Computed values

[PBE] BiS2 [C2/m, No. 12] (remark: doubtful): hole eff. mass (directional harmonic avg.) = 0.299 m0
[rev-vdW-DF2] Y2InN3 [C2/m, No. 12]: hole eff. mass (directional harmonic avg.) = 0.830 m0
[PBE+rVV10L+U] Na5Cl3Br2 [Immm, No. 71]: hole eff. mass (directional harmonic avg.) = 1.281 m0
[GLLB-SC] Li8SiGeO8 [Amm2] (remark: doubtful): hole eff. mass (directional harmonic avg.) = 4.051 m0